| formula | symmetry | theory | remark | formation enthalpy [eV atom⁻¹] |
|---|---|---|---|---|
| NaAsSeTe | R3m | r²SCAN | doubtful: it includes the strain energy of another functional's geometry | -0.49 |